crystal	system	theory	remark	result
H-terminated Si(100)-(2×1) (one H per dimer atom)	Si atom (in SiH3; bonded to 3 H, and to Si of the surface) of the adsorbed product of the step Si-H* + SiH3(NiPr2) → Si-SiH3* + HNiPr2, adsorbed at a surface density of 0.85 × 10¹⁴ per cm²	r2SCAN ΔSCF on r2SCAN+rVV10 geometries	its lab check passed, but had no case like this; the product may have lower forms	binding energy E_b of the silicon 2p3/2 level with respect to the vacuum level of the surface without adsorbates (calibrated to one measured line) 104.80 eV; Si 2p3/2 BE shift from the substrate signal 0.95 eV; Si 2p3/2 XPS shift due to initial-state effects, measured from the substrate's own peak -0.22 eV; final-state term of ΔE_B(Si 2p3/2) relative to the substrate peak 1.17 eV
dried amorphous SiO2, with strained, exposed Si and 1.4 free OH per nm²	surface Si atom (bonded to 4 O, and to N of the adsorbate; 1.4 Å below the adsorbate-free surface's top heavy atom) beside intact adsorbed SiMe2(NMe2)2, coverage 0.69 per nm²	r2SCAN ΔSCF on r2SCAN+rVV10 geometries	its lab check passed, but had no case like this; one small patch, and a learned potential made the glass; the surface is metastable, as it has a lower form	binding energy E_b of the silicon 2p3/2 level with respect to the vacuum level of the surface without adsorbates (calibrated to one measured line) 109.09 eV; Si 2p3/2 BE shift from the substrate signal 0.28 eV; Si 2p3/2 XPS shift due to initial-state effects, measured from the substrate's own peak 0.73 eV; final-state term of ΔE_B(Si 2p3/2) relative to the substrate peak -0.45 eV
clean NiSi(010) (Pnma setting, b the shortest axis)	surface Si atom (bonded to 4 Ni and Si, and to C of the adsorbate; 0.2 Å above the adsorbate-free surface's top heavy atom; one of 2 alike) beside reacted GaEt3 (split into C2H5Ga (on Ni) and 2 × C2H5 (on Si)), adsorbed at a surface density of 0.89 × 10¹⁴ per cm²	r2SCAN ΔSCF on r2SCAN+rVV10 geometries	its lab check passed, but had no case like this; the thin slab distorts; the surface is metastable, as it has a lower form; other products may be lower	Fermi-referenced Si 2p3/2 XPS binding energy calibrated to a single measured peak 99.19 eV; Si 2p3/2 BE shift from the substrate signal -0.38 eV; Si 2p3/2 XPS shift due to initial-state effects, measured from the substrate's own peak -0.46 eV; final-state term of ΔE_B(Si 2p3/2) relative to the substrate peak 0.08 eV
amorphous Si3N4 with 4.3 NH2 and 4.3 NH per nm²	surface Si atom (bonded to 4 N; 3.6 Å below the adsorbate-free surface's top heavy atom) beside reacted CF3COOH (split into C2F3O2 (on Si) and H (on N)), coverage 0.86 per nm²	r2SCAN ΔSCF on r2SCAN+rVV10 geometries	its lab check passed, but had no case like this; one small patch, and a learned potential made the glass; the surface is metastable, as it has a lower form; other products may be lower	binding energy E_b of the silicon 2p3/2 level with respect to the vacuum level of the surface without adsorbates (calibrated to one measured line) 105.53 eV; Si 2p3/2 BE shift from the substrate signal 0.30 eV; Si 2p3/2 XPS shift due to initial-state effects, measured from the substrate's own peak 0.30 eV; final-state term of ΔE_B(Si 2p3/2) relative to the substrate peak 0.00 eV